{"compound": "BaSrPb4", "space_group": "P2/m, #10", "system": "SL with (m, n) = (1, 1)", "method": "vdW-DF2", "formation energy [eV per atom]": -0.48}
{"compound": "Zr2WSiGe", "space_group": "P2/m, #10", "system": "SL with (m, n) = (4, 4)", "method": "r²SCAN", "formation energy [eV per atom]": -0.72}
{"compound": "CuIrAl4", "space_group": "Pmmn, #59", "system": "SL with (m, n) = (2, 2)", "method": "HSE", "formation energy [eV per atom]": -0.50}
{"compound": "Hf4Co2NiPd", "space_group": "Pmm2, #25", "system": "SL with (m, n) = (1, 1)", "method": "PET-OMat-S (machine-learned potential)", "formation energy [eV per atom]": -0.49}
{"compound": "CuHg2BSe4", "space_group": "I-4, #82", "method": "PBEsol+D3(BJ)", "formation energy [eV per atom]": -0.12}
{"compound": "SrAg2Al", "space_group": "Cmcm, #63", "method": "PET-OMat-S (machine-learned potential)", "formation energy [eV per atom]": -0.24}
{"compound": "HfTiPd2Ni2Al2", "space_group": "P-4m2, #115", "system": "SL with (m, n) = (1, 1)", "method": "TM", "remark": "doubtful: it includes the strain energy of another functional's geometry", "formation energy [eV per atom]": -0.64}
{"compound": "HgAsP", "space_group": "Pbcm, #57", "system": "SL with (m, n) = (2, 2)", "method": "PET-MAD-S 1.6 (machine-learned potential)", "remark": "doubtful: it relaxed to a cell whose proportions differ from the given one's by over 8%", "formation energy [eV per atom]": 0.04}